{"formula": "OH-terminated amorphous HfO2 (6.7 OH nm⁻²)", "case": "reaction [C4H9S]* + ZnEt2 → Et* + [C4H9S]ZnEt (ZnEt2 = diethylzinc) at a full inhibitor layer of butanethiol (bound by BuSH + OH* → C4H9S* + H2O; 3.3 per nm²), less one molecule per cell,, 1.19 nm² cell, gas at 10 Pa", "xc": "transition-state theory on ωB97M-V//r²SCAN+rVV10", "remark": "not checked against measurements; one patch of a glass that a learned potential made; the product can fall back, so it assumes a further step that takes 1 s; with estimated vibrations", "log10 of the net rate per site in s⁻¹ at 150 °C, for this reaction in the absence of competing ones": -15.1, "log10 of the net rate per site in s⁻¹ at 250 °C, for this reaction in the absence of competing ones": -13.4, "log10 of the net rate per site in s⁻¹ at 350 °C, for this reaction in the absence of competing ones": -10.5}